DFT results

Calculations on a two-dimensional crystal of BP with r²SCAN+rVV10 yield an E_vac − E_CBM of 4.19 eV. With DFT (LDA), we obtain for a two-dimensional crystal of SiV2MoO10 (+1.5% uniaxial strain in its plane, at right angles to a shortest lattice vector) an E_vac − E_CBM of 6.61 eV.